First-principles data

GaP (110) with an Au₃Zn overlayer; DFT (r2SCAN); interfacial energy: 0.77 J/m^2
GaSb (100) with a Sc₃RuC₄ overlayer; DFT (r2SCAN); interfacial energy: 0.01 J/m^2
InP (110) with a ZrGe overlayer; DFT (r2SCAN); interfacial energy: 0.57 J/m^2
Si (100) with an YSi overlayer, with C segregated at the interface; DFT (r2SCAN); interfacial energy: 1.07 J/m^2
CdZnTe₂ (001) with a CuAl₂ overlayer; DFT (r2SCAN); interfacial energy: 0.74 J/m^2
Ta5Sb4 on Ge(111); DFT (r2SCAN); interfacial energy: 1.03 J/m^2
ScRu on 4H-SiC(0001); DFT (r2SCAN); interfacial energy: 1.05 J/m^2
Si (100) with an Er₃Si₅ overlayer, with Pt segregated at the interface; DFT (r2SCAN); interfacial energy: 0.32 J/m^2